rev-vdW-DF2 gives a 5-layer stack of InSe in AbbA BccB CaaC AbbA CaaC stacking (sites lettered from the bottom, anions in capitals) (remark: not checked against measurements) an atom-averaged electrostatic potential of layer 2 minus that of layer 1 (counting from the bottom) of 14.0 mV, an atom-averaged electrostatic potential of layer 3 minus that of layer 2 (counting from the bottom) of -3.7 mV, an atom-averaged electrostatic potential of layer 4 minus that of layer 3 (counting from the bottom) of -10.8 mV and an atom-averaged electrostatic potential of layer 5 minus that of layer 4 (counting from the bottom) of -9.8 mV.

r²SCAN+rVV10 predicts that a 5-layer MoSe2 film with stacking AbA BcB CaC BcB CaC, lettered from the bottom (sites lettered from the bottom, anions in capitals) (remark: not checked against measurements) has an atom-averaged electrostatic potential of layer 2 minus that of layer 1 (counting from the bottom) of -40.4 mV, an interlayer electron transfer from layer 1 up to layer 2 of 1.41 ×10¹² cm⁻², an atom-averaged electrostatic potential of layer 3 minus that of layer 2 (counting from the bottom) of -47.5 mV, an interlayer electron transfer from layer 2 up to layer 3 of 1.52 ×10¹² cm⁻², an atom-averaged electrostatic potential of layer 4 minus that of layer 3 (counting from the bottom) of 45.8 mV and an interlayer electron transfer from layer 3 up to layer 4 of -1.54 ×10¹² cm⁻².

DFT-LDA gives a 4-layer stack of GaSe in AbbA BaaB AccA CaaC stacking (sites lettered from the bottom, anions in capitals) (remark: not checked against measurements) an atom-averaged electrostatic potential of layer 2 minus that of layer 1 (counting from the bottom) of 11.3 mV, an atom-averaged electrostatic potential of layer 3 minus that of layer 2 (counting from the bottom) of -32.3 mV and an atom-averaged electrostatic potential of layer 4 minus that of layer 3 (counting from the bottom) of -9.3 mV.

r²SCAN+rVV10 gives a stack of α-In2Se3 (fourfold side up), α-In2Se3 (fourfold side down) and α-In2Se3 (fourfold side down) (bottom to top) in AcBbA CaAbC BcCaB stacking (sites lettered from the bottom, anions in capitals) (remark: not checked against measurements; rough, as the gap is nearly or fully closed) an atom-averaged electrostatic potential of layer 2 minus that of layer 1 (counting from the bottom) of 151.6 mV, an interlayer electron transfer from layer 1 up to layer 2 of -3.37 ×10¹² cm⁻², an atom-averaged electrostatic potential of layer 3 minus that of layer 2 (counting from the bottom) of -1019.0 mV and an interlayer electron transfer from layer 2 up to layer 3 of -8.23 ×10¹² cm⁻².